H-covered Si(001)-2×1, reaction BCl3(g) + H* → BCl2* + HCl(g) (exchange with a surface group; the two bonds swap partners) at a surface Ge atom next to Ge, 2.36 nm² cell; r2SCAN+rVV10; d(B–Ge) at the TS (bond formed): 2.23 angstrom; d(Cl–H) at the TS (bond formed): 1.56 angstrom; TS bond length of the Ge–H bond that is cleaved: 1.97 angstrom; TS bond length of the B–Cl bond that is cleaved: 2.33 angstrom; lower bound on the size of the imaginary frequency along the reaction coordinate at the TS: 655 cm⁻¹
clean Si0.75Ge0.25(001)-2×1, strained to the lattice of Si (−1.0%), reaction BH3(g) → BH2* + H* (dissociative adsorption; BH2 goes to the Ge atom and H to the Si atom) at the two atoms of one dimer (bare Si and bare Ge), 2.36 nm² cell; r2SCAN+rVV10 (remark: one random arrangement of the alloy); d(B–Ge) at the TS (bond formed): 2.01 angstrom; d(H–Si) at the TS (bond formed): 1.52 angstrom; TS bond length of the B–H bond that is cleaved: 1.98 angstrom; lower bound on the size of the imaginary frequency along the reaction coordinate at the TS: 281 cm⁻¹